Computed values

Formula, Symmetry, Case, Theory, Remark, Result
Al2CS, R3m, "(11-20) surface, 3.5 Å film", DFT (LDA), -, ionization potential (IP) 4.94 eV
HfMoO5, Pmn2_1, -, DFT-PBEsol, -, volume per atom 14.1 Å^3/atom
WMoS3Se, P3m1, "point defect Cl_{S} (site 2 of 3), with 16.7% chlorine", PBE+D3(BJ), doubtful, net spin magnetic moment per cell 0.113 μB; largest atomic spin magnetic moment 0.077 μB
ordered Pd3Zn0.5Hg0.5, P-6m2, -, DFT-PBEsol, doubtful: it includes the strain energy of another functional's geometry, ΔH_f -0.19 eV per atom
SrPd2As2, I4/mmm, "Ba substituting for Sr, 1 in 5", DFT-r2SCAN, -, density of states within about 0.4 eV of the Fermi energy 0.424 states/eV per atom
BAl3P2As2, P3m1, "zinc incorporated on the boron sublattice, on 1 of 4 sublattice sites", TPSS, doubtful: it includes the strain energy of another functional's geometry, energy of substitution -0.78 eV
Y3Ru(100), Pnma, t_film = 7.2 Å, DFT-PBEsol, -, nearest-neighbor distance averaged over all atoms 2.789 Å; slab thickness d between the centres of the outermost atoms 5.589 Å; minimum nearest-neighbour distance 2.710 Å
MgZn2O3, Cmc2_1, -, DFT (LDA), -, electron effective mass 0.23 m₀